crystal	case	functional	remark	result
Y-doped anatase TiO2 with 2 Y substituting for Ti and 1 oxygen vacancy per 16 formula units	lowest arrangement found, stress-free, space group P1, the ideal anatase cell's axes a ≤ b, single domain at 0 K and fixed strain	PBEsol	the same calculation in r2SCAN+rVV10 missed its lab check; the anatase cell is probably only metastable; functionals disagree on whether it's polar; seems to include a switch that may be irreversible; the cell is polar, so this may be a frozen ferroelectric's response	dielectric constant along a between fields of ±1 MV/cm 77.6; dielectric polarisation induced along a by a 1 MV cm⁻¹ field in the lower-permittivity sense 4.38 μC cm⁻²; a-axis stored energy density U at 1 MV/cm for the stiffer polarity 2.15 J/cm³; ΔP_a at E = 1 MV/cm (softer polarity) 9.19 μC cm⁻²; volumetric energy density on charging to 1 MV cm⁻¹ in the dielectrically softer sense along a 2.35 J/cm³
rock-salt MgO with 1 Ba for Mg in 16 formula units	stress-free, space group Im-3m, pseudocubic axes a ≤ b ≤ c, single domain at 0 K and fixed strain	r2SCAN+rVV10 with PBEsol's Born charges and ε∞	not checked against measurements; r2SCAN+rVV10 misses the rise in permittivity seen in real (Be,Mg)O films	c-axis large-signal dielectric constant κ for a ±1 MV/cm field swing 21.0; induced polarization along c at 1 MV/cm 1.77 μC cm⁻²; stored energy density U under an electric field of 1 MV/cm along c 0.88 J/cm³
a (110) superlattice of perovskite SrTiO3 and LaScO3	1 and 1 cation planes in turn, stress-free, space group P21, pseudocubic axes a ≤ b, single domain at 0 K and fixed strain	LDA	the same calculation in r2SCAN+rVV10 missed its lab check; the cell is polar, so this may be a frozen ferroelectric's response; omits the quantum motion that keeps real SrTiO3 non-polar	dielectric constant κ normal to the layers, averaged over the field range ±1 MV/cm 52.2; field-induced out-of-plane polarization at 1 MV/cm 4.53 μC cm⁻²; stored energy density U at 1 MV/cm along the stacking direction 2.26 J/cm³
periodic stack of TiO2 and SnO2 (110) layers sharing one rutile lattice	1 and 1 cation planes in turn, stress-free, space group Pm, the ideal rutile cell's axes a ≤ b, single domain at 0 K and fixed strain	PBEsol	the same calculation in r2SCAN+rVV10 missed its lab check; the cell is polar, so this may be a frozen ferroelectric's response; undoped rutile TiO2 comes out much too soft	dielectric constant κ normal to the layers, averaged over the field range ±1 MV/cm 24.6; field-induced out-of-plane polarization at 1 MV/cm 2.09 μC cm⁻²; stored energy density U at 1 MV/cm along the stacking direction 1.04 J/cm³